Calculated properties

* Ti3AuAl2 in P4/mmm: MACE-MPA-0 (machine-learned potential) heat of formation -0.40 eV atom⁻¹
* SrAg2Se2 in P-3m1: PET-OMat-S (machine-learned potential) heat of formation -0.88 eV atom⁻¹
* Na2SnCl6 (sodium hexachlorostannate(IV)) in P-31m: SevenNet-0 (machine-learned potential) heat of formation -1.40 eV atom⁻¹
* Ca2Ag8ZnHg in P-6m2: PBEsol heat of formation -0.18 eV atom⁻¹
* IBr (iodine bromide) in P21/c: MACE-MPA-0+D3(BJ) (machine-learned potential) heat of formation -0.51 eV atom⁻¹ [expt.: IBr (Cmc21): formation enthalpy -2.5 kcal/mol (298 K)]
* ScPdAg in P63/mmc: LDA heat of formation -0.60 eV atom⁻¹
* HfPd2P2 in P-3m1: PET-OMat-S (machine-learned potential) heat of formation -0.78 eV atom⁻¹
* CdHgZnS3 in Cm: PBEsol heat of formation -0.55 eV atom⁻¹